formula  space group  case  theory  remark  result  experimental value
monoclinic Au8Mn3Cu  C2/m  -  DFT-r2SCAN  -  cell volume per atom 17 Å³/atom  -
hexagonal Ti4Al3  P6/mmm  under +3% shear between [1-100] and [0001]  MS0  -  near-Fermi-level density of states (DOS, window half-width ≈ 0.2 eV) 0.523 states/eV per atom; strain energy Es 4.074 meV atom⁻¹; shear stress τ 2.629 GPa  -
orthorhombic LaNbO4  Cmc2_1  -  HSE06+BSE  doubtful  binding energy of the lowest zero-momentum exciton 0.514 eV; first bright exciton energy EX 4.144 eV; n_BSE(589 nm) 2.348  LaNbO4 (C2/c): refractive index 2.087 (at 589 nm, least principal value)
rhombohedral SnHgS2  R-3m  -  N12  -  ΔEf -0.2 eV/atom  -
monoclinic Zn2Ga2Sn2BiSb5  C2  -  DFT-r2SCAN  -  Γ-point frequency of the computational cell's topmost phonon branch 208.2 cm-1; E_mix (ref. ZnGaSnSb3 and ZnGaSnBi3, both Imm2) 0.156 meV atom⁻¹  -
hexagonal CuCNO  P6_3mc  -  DFT-r2SCAN  -  me* 0.65 m0  -
hexagonal SrPdO3  P6_322  -  DFT-HSE06  -  calculated band gap 3.4 eV  -
Cu2AlInSe4  I-4  -  DFT-r2SCAN  -  modulus of rigidity (Hill average) 26.71 GPa; E_VRH 70.64 GPa; Γ-point frequency of the computational cell's topmost phonon branch 344.9 cm-1; E_mix (ref. CuInSe2 and CuAlSe2, both I-42d) 4.009 meV atom⁻¹; Poisson's ratio (Voigt–Reuss–Hill average) 0.322; longitudinal acoustic velocity (polycrystalline average) 4.398 km/s  -
tetragonal W5Mo4  I4/mmm  -3% isotropic strain within the (100) plane  EAM (force field)  -  cell volume per atom 15 Å³/atom  -
rhombohedral BaZn3Si  R3m  -  HSE12s  -  near-Fermi-level density of states (DOS, window half-width ≈ 0.2 eV) 0.496 states/eV per atom  -
HfSnS2  R-3m  -  DFT-r2SCAN  -  ΔEf -1.2 eV/atom  -
cubic perovskite SrSiO3  -  +3% [110] uniaxial strain  DFT-r2SCAN  -  calculated direct gap Eg,dir 3.994 eV  -